PET-OMAD-S (machine-learned potential) gives SrAl2As2 (P63/mmc) (remark: without LO-TO splitting) a top zone-centre optical mode of 405 cm-1.

DFT-HSE06 gives MgCdZnO3 (R3m) (remark: without LO-TO splitting) a top zone-centre optical mode of 590 cm-1.

DFT-r2SCAN gives In4PBi3 (P-43m) (remark: without LO-TO splitting) a top zone-centre optical mode of 261 cm-1.

MACE-MPA-0 (machine-learned potential) gives In4Al3As2Sb5 (R3m) (+3% uniaxial strain along [0001], other dimensions held) (remark: without LO-TO splitting) a top zone-centre optical mode of 295 cm-1.

MACE-MPA-0 (machine-learned potential) gives MgCd3S2Se2 (R3m) (remark: without LO-TO splitting) a top zone-centre optical mode of 305 cm-1.

DFT-PBEsol predicts that In7As2Sb5 (R3m) (+1.5% uniaxial strain along [11-20]) (remark: without LO-TO splitting) has a top zone-centre optical mode of 203 cm-1.

DFT-PBEsol predicts that Lu2Ni2Te (P-6m2) (remark: without LO-TO splitting) has a top zone-centre optical mode of 271 cm-1.

DFT-r2SCAN predicts that Y3As2Bi (P-3m1) (-1.6% biaxial strain in the (0001) plane) (remark: without LO-TO splitting) has a top zone-centre optical mode of 207 cm-1.

r2SCAN+D3(BJ)-ATM gives InGaB2N4 (Amm2) (+1.2% uniaxial strain along [010]) (remark: without LO-TO splitting) a top zone-centre optical mode of 943 cm-1.

DFT-HSE06 predicts that NbMo3Al4 (Pm) (remark: without LO-TO splitting) has a top zone-centre optical mode of 376 cm-1.

HISS gives SrAg5 (F-43m) (at 1.5 GPa) (remark: without LO-TO splitting) a top zone-centre optical mode of 213 cm-1.

DFT-r2SCAN gives Rb2Li2GeO4 (C2/m) (on the lattice of Rb2Li2PbO4) (remark: without LO-TO splitting) a top zone-centre optical mode of 670 cm-1.

rigid-ion Morse (force field) predicts that Ba2SnO4 (Pbam) (remark: doubtful: it relaxed to a cell whose proportions differ from the given one's by over 8%; without LO-TO splitting) has a top zone-centre optical mode of 671 cm-1.

HSE03 gives ω-Zr (remark: without LO-TO splitting) a top zone-centre optical mode of 162 cm-1.

HISS gives MgY2Zn (Fm-3m) (remark: without LO-TO splitting) a top zone-centre optical mode of 238 cm-1.

optPBE-vdW gives MgB2SeS3 (Cm) (remark: without LO-TO splitting) a top zone-centre optical mode of 746 cm-1.